Simulation summary

intermetallic Pt5Cd (P4/mmm) by vdW-DF-C09 => electronic density of states near the Fermi level (within about 0.2 eV) 1.294 states/eV per atom
CaSc3N (Pm-3m) by SCAN => electronic density of states near the Fermi level (within about 0.2 eV) 1.343 states/eV per atom
intermetallic YTi3 (P6_3/mmc), on the lattice of YZr3 by AM05 => electronic density of states near the Fermi level (within about 0.2 eV) 1.788 states/eV per atom
Zn3PtGa4 (P4/mmm) by DFT-LDA => electronic density of states near the Fermi level (within about 0.2 eV) 0.375 states/eV per atom
intermetallic CaLaCu (Cmcm) by r2SCAN meta-GGA => electronic density of states near the Fermi level (within about 0.2 eV) 0.936 states/eV per atom
CuAl2-type In2Cu by GGA-PBEsol => electronic density of states near the Fermi level (within about 0.2 eV) 0.382 states/eV per atom
Y2PtAg (P4/mmm) by LDA (VWN) => electronic density of states near the Fermi level (within about 0.2 eV) 0.709 states/eV per atom, ⟨v_F⟩ 5.446 10⁵ m/s
intermetallic WCuAl2 (P4/mmm) by LAK => electronic density of states near the Fermi level (within about 0.2 eV) 0.546 states/eV per atom, ⟨v_F⟩ 4.249 10⁵ m/s